Calculated properties

Q: What does HSE06+D3(BJ) give for S₄WZr in Cmm2, No. 35?
A: The density of states within about 0.2 eV of the Fermi level is 0.235 states/eV per atom.

Task: estimate the LAK result for AsIrLa in I4₁md, No. 109 (ε_[100] = -1.5%, uniaxial) (remark: doubtful: the average over energy may be far from the value at the Fermi level itself, and can even change the other way).
Answer: density of states within about 0.2 eV of the Fermi level 0.508 states/eV per atom

Q: What does PBEsol give for WMn2Ge in P4/mmm (+2.25% biaxial strain in the (001) plane)?
A: The density of states within about 0.2 eV of the Fermi level is 0.506 states/eV per atom, the mean Fermi velocity is 3.123 10⁵ m/s, the energy relative to the unstrained cell is 17.29 meV/atom and the mean in-plane stress, positive in tension is 9.559 GPa.

Task: estimate the PBEsol result for Ag₃Al₂La in P6/mmm, No. 191.
Answer: density of states within about 0.2 eV of the Fermi level 0.533 states/eV per atom

Q: What does LDA give for Br₆MnRu in C2/m, No. 12 (lattice parameters set to CuRuBr₆ values)?
A: The density of states within about 0.2 eV of the Fermi level is 0.881 states/eV per atom, the spin polarisation near the Fermi level is -10.27 % and the largest spin moment on one atom is 4.215 μB.

Task: estimate the HSE06 result for UPtGa in P-62m.
Answer: density of states within about 0.2 eV of the Fermi level 0.297 states/eV per atom, spin polarisation near the Fermi level 8.57 % and largest spin moment on one atom 1.981 μB

Task: estimate the PBEsol result for GeIr in P6₃mc, No. 186.
Answer: density of states within about 0.2 eV of the Fermi level 0.547 states/eV per atom, mean Fermi velocity 5.648 10⁵ m/s and energy relative to the Pnma structure 653.8 meV/atom

Q: What does PBEsol give for PdIn in Pm-3m (+3.6% biaxial strain in the (110) plane)?
A: The density of states within about 0.2 eV of the Fermi level is 0.363 states/eV per atom, the energy relative to the unstrained cell is 20.70 meV/atom and the mean in-plane stress, positive in tension is 5.044 GPa.

Q: What does r2SCAN give for Hf4Nb4Mo in I4/mmm (+1.2% uniaxial strain along [100])?
A: The density of states within about 0.2 eV of the Fermi level is 1.391 states/eV per atom, the energy relative to the unstrained cell is 1.098 meV/atom and the uniaxial stress, positive in tension is 1.746 GPa.

Q: What does HSE06 give for Y2AuMg in Fm-3m (+2% biaxial strain in the (111) plane)?
A: The density of states within about 0.2 eV of the Fermi level is 0.572 states/eV per atom and the mean Fermi velocity is 5.549 10⁵ m/s.

Q: What does rev-vdW-DF2 give for MgWMn2B4 in Pmmm?
A: The density of states within about 0.2 eV of the Fermi level is 0.553 states/eV per atom.

Task: estimate the r2SCAN+rVV10 result for AsSc₄Se₃ in Cmmm, No. 65.
Answer: density of states within about 0.2 eV of the Fermi level 0.484 states/eV per atom

Q: What does v2-sregTM give for dinickel germanide in P6₃/mmc, No. 194 (ε_[11-20] = -0.8%, uniaxial)?
A: The density of states within about 0.2 eV of the Fermi level is 0.604 states/eV per atom.

Q: What does HSEsol give for Fe₄GaIr₂Si in P-4m2, No. 115?
A: The density of states within about 0.2 eV of the Fermi level is 0.286 states/eV per atom, the spin polarisation near the Fermi level is 3.93 % and the largest spin moment on one atom is 3.312 μB.

Task: estimate the r2SCAN result for AuCa₄O₅ in I4/m, No. 87.
Answer: density of states within about 0.2 eV of the Fermi level 0.447 states/eV per atom

Task: estimate the LDA result for N₃NbTa₂ in P-6, No. 174 (+1.5% (0001) biaxial strain).
Answer: density of states within about 0.2 eV of the Fermi level 0.119 states/eV per atom

Q: What does PBEsol give for MoPt₄Ti in Pmmm, No. 47?
A: The density of states within about 0.2 eV of the Fermi level is 0.603 states/eV per atom.

Q: What does MS0 give for Al₅Pt in P-3m1, No. 164?
A: The density of states within about 0.2 eV of the Fermi level is 0.373 states/eV per atom.

Task: estimate the HSE12s result for Cu₃In₂ in R-3m, No. 166.
Answer: density of states within about 0.2 eV of the Fermi level 0.317 states/eV per atom

Q: What does PBEsol give for molybdenum diphosphide in P6/mmm, No. 191?
A: The density of states within about 0.2 eV of the Fermi level is 0.662 states/eV per atom.

Task: estimate the r2SCAN-L result for Ca2Rh3Pt in R-3m.
Answer: density of states within about 0.2 eV of the Fermi level 0.803 states/eV per atom

Q: What does PBEsol+D3(BJ) give for LiK2F6 in P-62m?
A: The density of states within about 0.2 eV of the Fermi level is 1.806 states/eV per atom.

Task: estimate the PBEsol result for CaFeSb₂ in P4/nmm, No. 129 (3 GPa).
Answer: density of states within about 0.2 eV of the Fermi level 0.681 states/eV per atom, largest spin moment on one atom 1.454 μB, magnetocrystalline anisotropy per volume (positive for an easy axis) -0.354 MJ/m³ and orbital moment of the most magnetic element 0.085 μB

Q: What does TPSS give for niobium monotelluride in P6₃/mmc, No. 194 (+1% (11-20) biaxial strain)?
A: The density of states within about 0.2 eV of the Fermi level is 0.496 states/eV per atom and the mean Fermi velocity is 3.813 10⁵ m/s.

Task: estimate the PBEsol+SOC result for D019 Co₃Mo (-0.5% (0001) biaxial strain).
Answer: density of states within about 0.2 eV of the Fermi level 0.814 states/eV per atom, largest spin moment on one atom 0.335 μB and largest orbital moment on one atom, in size 0.011 μB

Q: What does HSE06 give for CuPdV₂ in P4/mmm, No. 123 (+1.5% [001]/[110] shear strain)?
A: The density of states within about 0.2 eV of the Fermi level is 0.598 states/eV per atom, the mean Fermi velocity is 4.268 10⁵ m/s, the energy relative to the unstrained cell is 1.056 meV/atom and the shear stress is 1.712 GPa.

Task: estimate the PBEsol+SOC result for 4H hexagonal metallic silver (ε_[11-20] = +2%, uniaxial).
Answer: density of states within about 0.2 eV of the Fermi level 0.280 states/eV per atom and mean Fermi velocity 13.46 10⁵ m/s

Q: What does vdW-DF-cx give for Fe₃Ni in P4/mmm, No. 123?
A: The density of states within about 0.2 eV of the Fermi level is 1.093 states/eV per atom, the spin polarisation near the Fermi level is -56.59 %, the largest spin moment on one atom is 2.630 μB and the energy relative to the R-3m structure is 13.44 meV/atom.

Task: estimate the HSE06 result for Pt2Al3 in P-3m1 (-1% uniaxial strain along [11-20]).
Answer: density of states within about 0.2 eV of the Fermi level 0.147 states/eV per atom

Q: What does optB88-vdW give for MAX-phase CGaMo₂?
A: The density of states within about 0.2 eV of the Fermi level is 0.584 states/eV per atom.

Task: estimate the vdW-DF-cx result for FeAlSn in I4mm (+1.5% biaxial strain in the (001) plane).
Answer: density of states within about 0.2 eV of the Fermi level 0.198 states/eV per atom, mean Fermi velocity 5.807 10⁵ m/s, spin polarisation near the Fermi level 89.16 % and largest spin moment on one atom 1.178 μB

Q: What does PBEsol give for V2CrRuN4 in P3m1?
A: The density of states within about 0.2 eV of the Fermi level is 0.601 states/eV per atom.